wurtzite GaN with Ca on 8.33% of the cation sites and Si on 8.33% of the cation sites, stress-free, one quasi-random Ga40Ca4Si4N48 cell, uniform polarization reversal through the layered hexagonal structure by HSE06 on r2SCAN+rVV10 geometries → computed electronic band gap (at the transition state) 2.67 eV
t-phase Hf0.5Zr0.5O2 (space group P42/nmc) with 6.25 cation% Sc and 3.12 cation% W, zero stress, one Zr15Hf14Sc2WO64 special quasirandom structure (SQS) by DFT (LDA) (remark: not checked against measurements) → computed electronic band gap (counting any defect levels) 2.77 eV
HfO2:Fe (Pca2₁, 12.5% cation-site substitution, 3.12% of O sites vacant for charge balance), zero stress, one Hf28Fe4O62 special quasirandom structure (SQS) by hybrid DFT (HSE06) (remark: not checked against measurements) → computed electronic band gap (counting any defect levels) 3.60 eV
polar orthorhombic (Pca21) Hf0.5Zr0.5O2 with La on 6.25% of the cation sites and compensating vacancies on 1.56% of the O sites, (111) film at +3% biaxial strain, one quasi-random Hf15Zr15La2O63 cell by HSE06 on r2SCAN+rVV10 geometries (remark: not checked against measurements) → computed electronic band gap (counting any defect levels) 5.06 eV
HfO2:Dy (Pca2₁, 12.5% cation-site substitution, 3.12% of O sites vacant for charge balance), zero stress, one Hf28Dy4O62 special quasirandom structure (SQS) by hybrid DFT (HSE06) (remark: not checked against measurements; 4f levels left out) → computed electronic band gap (counting any defect levels) 5.42 eV
anatase TiO2 with 1 Nd for Ti and 1 F for O in 8 formula units, lowest arrangement found, stress-free, space group Cm by DFT (PBEsol) (remark: not checked against measurements; 4f levels left out) → computed electronic band gap 2.16 eV
P21/c HfO2 with 3.12% of the cations replaced by Te, zero stress, one Hf31TeO64 special quasirandom structure (SQS) by hybrid DFT (HSE06) (remark: not checked against measurements) → computed electronic band gap (counting any defect levels) 4.77 eV
non-polar Pbcn phase of Hf0.5Zr0.5O2 with 3.12% of the cations replaced by Cd and 1.56% of the O sites vacant for charge compensation, zero stress, one Zr16Hf15CdO63 special quasirandom structure (SQS) by HSE06 on r2SCAN+rVV10 geometries (remark: not checked against measurements) → computed electronic band gap (counting any defect levels) 5.11 eV
Gd-doped anatase TiO2 with 2 Gd substituting for Ti and 1 oxygen vacancy per 8 formula units, minimum-energy configuration among those examined, symmetry P1, at zero applied stress by DD-PBE0 on r2SCAN+rVV10 geometries (remark: not checked against measurements; the anatase cell is probably only metastable; the anatase cell is partly reconstructed; 4f levels left out) → computed electronic band gap 4.63 eV
tetragonal (P42/nmc) Hf0.5Zr0.5O2 with Be on 3.12% of the cation sites and compensating vacancies on 1.56% of the O sites, clamped to the polar phase's (111) plane at 0% biaxial strain, in its own lowest orientation, one quasi-random Zr16Hf15BeO63 cell by r2SCAN+rVV10 (remark: not checked against measurements; the tetragonal cell is distorted, and is tetragonal only on average) → computed electronic band gap (counting any defect levels) 4.55 eV
wurtzite AlN with Y on 8.33% of the cation sites, with the dopants filling adjacent basal planes in turn, stress-free, Al44Y4N48 cell by DFT (r2SCAN) (remark: the same calculation in HSE06 missed its lab check) → computed electronic band gap (counting any defect levels) 3.82 eV
TiO2 in the α-PbO2 structure with 2 Ti replaced by Al and 1 oxygen vacancy in a cell of 12 formula units, minimum-energy configuration among those examined, symmetry P1, at zero applied stress by HSE06 on r2SCAN+rVV10 geometries (remark: not checked against measurements; the α-PbO2-type cell's phonons weren't tested) → computed electronic band gap 4.33 eV